Crystal & System & Theory & Remark & Apparent activation barrier, referenced to the gas-phase reactant [eV] \\
\hline
HCOOH* dissociation into COOH* + H* on the Mo(321) surface at an acac coverage of 1.8 nm⁻² & 1.67 nm² cell, acac: acetylacetonate & optB88-vdW//rev-vdW-DF2 & the same calculation in rev-vdW-DF2 missed its lab check on clean surfaces' barriers; the layer has a lower arrangement that the search missed; any barrier to entering the layer is left out & -1.49 \\
splitting of surface-bound CH$_3$CH(CH$_3$)OH into surface-bound CH$_3$CH(CH$_2$)OH and H on the rhodium (111) surface already carrying 1.9 cyclopentadienyl ligands per square nanometer & lateral cell area: 1.57 nm² & RPBE//rev-vdW-DF2 & any barrier to entering the layer is left out & 1.48 \\
splitting of surface-bound HCOOH into surface-bound HCOO and H on the iridium (211) surface already carrying 1.6 cyclopentadienyl ligands per square nanometer & lateral cell area: 1.82 nm² & RPBE//rev-vdW-DF2 & any barrier to entering the layer is left out & -0.24 \\
reaction RuCp2* → Ru(cyclo[CCHCHCHCH])(Cp)* + H* on Ru(0001) precovered with 7.5 CO per nm² & lateral cell area: 1.59 nm² & r²SCAN+rVV10//rev-vdW-DF2 & the same calculation in rev-vdW-DF2 missed its lab check on clean surfaces' barriers; any barrier to entering the layer is left out & -1.35 \\
the reaction MoH2Cp2* → MoHCp2* + H* on Si-terminated tetragonal MoSi2(112) precovered with 6.1 Cl per nm² & 1.65 nm² cell & rev-vdW-DF2 & this method missed its lab check on clean surfaces' barriers; the surface itself rearranges; the layer rearranges into a higher form than its reference, and a lower one may exist; the search may have missed a lower arrangement of the layer; may include a further rebuilding of the surface; getting through the layer probably has a higher barrier & -0.46 \\